DFT results

Within DFT (PBEsol), orthorhombic FeSr₂O₃ (space group Immm) is found to have a V/N of 14.1 Å^3/atom.
tetragonal Ni₂Nb₃ (space group I4/mmm) was studied in MACE-MPA-0 (machine-learned potential), where its wavenumber of the lowest-lying optical phonon at the Brillouin zone centre (negative if imaginary) equals 106.6 cm^-1.
PbZn3TeSSe2 (space group Cm) was studied in DFT (PBEsol), where its V/N equals 25.1 Å^3/atom.
rhombohedral CuSiAsS (space group R3m) was studied in HLE17, where its directional harmonic mean hole mass ⟨1/mh*⟩⁻¹ equals 0.461 m_0.
Within r2SCAN meta-GGA, orthorhombic Pt₃Rh (space group Pmmm) is found to have a resistivity ρ at 300 K of 12.8 μΩ·cm.
ScAg2GaS4 (space group I-4) was studied in MACE-MPA-0 (machine-learned potential), where its formation energy equals -0.81 eV per atom.
alpha-Ti (space group P63/mmc) (+1% uniaxial strain along [11-20]) was studied in DFT (PBEsol), where its wavenumber of the lowest-lying optical phonon at the Brillouin zone centre (negative if imaginary) equals 128.3 cm^-1.
Within DFT (PBEsol), monoclinic YAcNa₂S₄ (space group P2/m) (remark: doubtful) is found to have a directional harmonic mean hole mass ⟨1/mh*⟩⁻¹ of 0.681 m_0.